Computed values

TaNb2Mo3 [P4/mmm], (110) facet, 4.5 Å film; r2SCAN+SOC; WF: 4.5 eV